MS2 run on Rh5Pt (P-62m) finished: average DOS within approximately ±0.2 eV of the Fermi level = 1.809 states/eV per atom
DFT-PBEsol run on potassium hydrosulfide (P1) finished: a-axis lattice constant = 5.066 Å, cell length b = 5.066 Å, cell parameter along the c axis = 5.528 Å, crystal density = 1.941 g/cm³, mean NN distance = 1.883 Å, average distance from S to the nearest atom = 2.138 Å; vs experiment: KHS (rhombohedral, R-3m): density 1.69 g/cm³ (directly measured, not from X-rays)
DFT-r2SCAN run on NbTi2N3 (I4/mmm) finished: cell volume per atom = 10.0 Å3/atom
DFT-PBEsol run on Mo2RuNb (F-43m) (remark: without LO-TO splitting) finished: highest-frequency Γ mode without LO–TO splitting = 211 1/cm
DFT-PBEsol run on ZnZrTi2 (P4mm) (remark: without LO-TO splitting) finished: highest-frequency Γ mode without LO–TO splitting = 263 1/cm
DFT-PBEsol run on PbCaRb2O4 (P2/m) finished: transverse acoustic velocity vT in polycrystalline form = 2.601 km/s, Debye temperature from elastic constants = 337.6 K
DFT-r2SCAN run on PdIr (P4/mmm) finished: ρph(300 K) in the ab plane = 8.920 μΩ·cm, phonon contribution to the c-axis resistivity at 300 K = 8.677 μΩ·cm, λ = 0.453, mean free path of electrons at 300 K = 6.337 nm
DFT-r2SCAN run on Pt4Pd5Au3 (Cm) finished: average DOS within approximately ±0.4 eV of the Fermi level = 1.175 states/eV per atom, highest phonon frequency at q = 0 for the cell used in the calculation = 204.2 1/cm